Computed values

Calculations on trigonal KInMoWO₈ in P3m1 with HSE (remark: doubtful: it includes the strain energy of another functional's geometry) yield an energy of mixing from KInMo2O8 and KInW2O8 in the P-3m1 structure of 0.124 meV/atom.